Calculated properties

| formula | symmetry | system | theory | IP [eV] |
|---|---|---|---|---|
| InSb2Se | P-1 | (010) surface, 13.9 Å film | DFT (r2SCAN) | 4.92 |
| RbGeO6I(11-20) | P312 | 7.6 Å thick | DFT (r2SCAN) | 6.71 |
| CsSnS3 (cesium tin sulfide) | - | (110) thin film, about 7 Å thick, with selenium in place of the outermost sulfur | DFT (PBEsol) | 5.09 |
| Mg2ZnO3 | Ama2 | (010) surface, 4.0 Å film | DFT (r2SCAN) | 5.81 |
| CsKCd2P2 (cesium potassium cadmium phosphide) | P-3m1 | (11-20) surface plane, 6.6 Å thick | DFT (r2SCAN) | 3.80 |
| LiLuSTe | P3m1 | (11-20) surface, 6.1 Å film | DFT (PBEsol) | 5.00 |
| Cs4RuO4 | - | (010) film, about 13 Å thick (on the ordered crystal's own axes) | AM05 | 2.37 |
| Al3PAs2 | C2 | (100) surface, 17.8 Å film | DFT (LDA) | 5.58 |
| InAl3As2Sb2(11-20) | P3m1 | 10.6 Å thick | MS-B86bl | 4.76 |
| InGaS2Se(010) | Cm | 7.6 Å thick | DFT (LDA) | 6.16 |
| HfAsP | P4/nmm | (100) surface, 3.6 Å film | TASK | 5.21 |
| InGaPSb | Cm | (010) surface, 8.5 Å film | DFT (r2SCAN) | 5.12 |